beta-silicon nitride (P6<sub>3</sub>/m), Mn substitutional on Si (MnSi), charge -1, spin 2, about Cs symmetry, nucleus: Mn with 4 N at 1.85 to 1.93 Å, part of the defect and with the most spin
functional: HSE06
Voronoi atomic spin population ρ: 3.656 electrons
s-orbital spin population in the atom's PAW sphere: 0.020 electrons
p-orbital spin population in the atom's PAW sphere: 0.062 electrons
d-orbital spin population in the atom's PAW sphere: 3.507 electrons